Formula, Space group, Case, Method, Remark, Result, experiment
YCo2Ag, P4/mmm, -, DFT (LDA), -, density of states within about 0.2 eV of the Fermi level 1.173 states/eV per atom; mean Fermi velocity 2.119 10⁵ m/s; spin polarisation near the Fermi level -81.37 %; largest spin moment on one atom 0.860 μB, -
HfTiC, Fmmm, -, DFT-PBEsol, -, "density of states within about 0.2 eV of the Fermi level 0.515 states/eV per atom; shear modulus (Hill average) 122.3 GPa; Young's modulus (Hill average) 302.2 GPa; Drude plasma energy (mean over directions) 4.338 eV; resistivity times mean free path, ρλ (mean over directions) 12.27 10⁻¹⁶ Ω m²; Poisson's ratio (Hill average) 0.235", -
Y2Ag, I4/mcm, -, vdW-DF3-opt1, -, density of states within about 0.2 eV of the Fermi level 1.874 states/eV per atom, -
MoAu6Zn, P4/mmm, -, DFT-r2SCAN, -, density of states within about 0.2 eV of the Fermi level 0.380 states/eV per atom; spin polarisation near the Fermi level -32.56 %; largest spin moment on one atom 2.918 μB, -
zinc-blende manganese telluride, -, -, PBEsol+SOC, not the ground state, "density of states within about 0.2 eV of the Fermi level 0.499 states/eV per atom; largest spin moment on one atom 4.346 μB; largest orbital moment on one atom, in size 0.024 μB", "MnTe (NiAs type, P63/mmc): ordered moment = 5 μB (for Mn)"
CuSn2, Fm-3m, -, M06-SX, doubtful, density of states within about 0.2 eV of the Fermi level 0.414 states/eV per atom; mean Fermi velocity 13.26 10⁵ m/s, -
Sn2Si3C4Ge, R3m, -, DFT (LDA), -, density of states within about 0.2 eV of the Fermi level 0.116 states/eV per atom, -
PtCuAl2, Cmme, -, r2SCAN+SOC, -, density of states within about 0.2 eV of the Fermi level 0.205 states/eV per atom, -
Hf2RhAu3, P4mm, -1% strain applied along the [110] axis, HISS, -, "density of states within about 0.2 eV of the Fermi level 0.325 states/eV per atom; energy relative to the unstrained cell 1.554 meV/atom; uniaxial stress, positive in tension -2.875 GPa", -
Ti3Ta2Zn, Cmmm, -, DFT-PBEsol, "doubtful: the cells may differ in a second way, such as a distortion that only some of them made, so their differences needn't come from the stated change", "density of states within about 0.2 eV of the Fermi level 1.233 states/eV per atom; Drude plasma energy (mean over directions) 3.762 eV; resistivity times mean free path, ρλ (mean over directions) 9.895 10⁻¹⁶ Ω m²", -
Hf2Zr2O, P4/mmm, -, LAK, -, density of states within about 0.2 eV of the Fermi level 0.645 states/eV per atom, -
TaV2SiC4, P3m1, ε_biax = -2% in the (10-10) plane, DFT-r2SCAN, -, "density of states within about 0.2 eV of the Fermi level 0.569 states/eV per atom; energy relative to the unstrained cell 11.48 meV/atom; mean in-plane stress, positive in tension -7.938 GPa", -
Li2SbTe, Amm2, -, DFT-r2SCAN, -, "density of states within about 0.2 eV of the Fermi level 0.263 states/eV per atom; mean Fermi velocity 11.14 10⁵ m/s; Drude plasma energy (mean over directions) 6.471 eV; resistivity times mean free path, ρλ (mean over directions) 14.92 10⁻¹⁶ Ω m²", -
TiAuSi2, P4/mmm, fixed TiAuAl2 cell, HISS+SOC, -, density of states within about 0.2 eV of the Fermi level 0.382 states/eV per atom; mean Fermi velocity 5.912 10⁵ m/s, -
Sr2PtAl, R3m, -, HISS+SOC, -, density of states within about 0.2 eV of the Fermi level 0.651 states/eV per atom; mean Fermi velocity 5.109 10⁵ m/s, -
Mg4LaSi3, P4/mmm, fixed Mg4LaGa3 cell, r2SCAN+SOC, -, density of states within about 0.2 eV of the Fermi level 0.325 states/eV per atom, -
V4Pd, Fmmm, -, PBEsol+SOC, -, density of states within about 0.2 eV of the Fermi level 1.210 states/eV per atom, -
AgIn, I4_1/amd, -, rVV10, -, density of states within about 0.2 eV of the Fermi level 0.332 states/eV per atom; mean Fermi velocity 11.31 10⁵ m/s, -
Ca2DyS3, P-3m1, -, PBEsol+SOC, -, "density of states within about 0.2 eV of the Fermi level 1.125 states/eV per atom; largest spin moment on one atom 4.360 μB; largest orbital moment on one atom, in size 3.117 μB", -
HfZrMn4, F-43m, -, DFT-HSE06, -, density of states within about 0.2 eV of the Fermi level 0.668 states/eV per atom; spin polarisation near the Fermi level -39.66 %; largest spin moment on one atom 3.816 μB, -
SrRu2Si2, I4/mmm, -, DFT-r2SCAN, -, "density of states within about 0.2 eV of the Fermi level 0.386 states/eV per atom; Drude plasma energy (mean over directions) 2.937 eV; Drude plasma energy (in the basal plane) 3.096 eV; Drude plasma energy (along c) 2.587 eV; resistivity times mean free path, ρλ (mean over directions) 25.65 10⁻¹⁶ Ω m²; resistivity times mean free path, ρλ (in the basal plane) 22.98 10⁻¹⁶ Ω m²", -
Co2ZnSi2, P4/mbm, -, DFT (LDA), -, density of states within about 0.2 eV of the Fermi level 0.355 states/eV per atom, -
Ag3Zn2Al, Cmmm, -, DFT (LDA), -, density of states within about 0.2 eV of the Fermi level 0.212 states/eV per atom, -
SrAg2Zn2, I4/mmm, -, WC, -, density of states within about 0.2 eV of the Fermi level 0.441 states/eV per atom, -